Task: estimate the DFT-PBE result for ZnGeN$_2$ (R$\bar{3}$m) (+1.2% biaxial strain in the (0001) plane).
Answer: electron effective mass 0.45 m_e

Task: estimate the r2SCAN0 result for PbTiO$_3$ (P4mm).
Answer: calculated E$_g$ 3.93 eV

Task: estimate the DFT-PBEsol result for SiC (P3m1) (at 2.5 GPa).
Answer: m$_h$* (harmonic average over directions) 0.573 m_e
When SiC (6H, P63mc) is measured, the hole mass is 1 m_e (p-type, Hall measurements).

Task: estimate the DFT-PBE result for TiNbMoAl$_5$ (P4/mmm) (remark: doubtful: it includes the strain energy of another functional's geometry).
Answer: heat of formation -0.27 eV per atom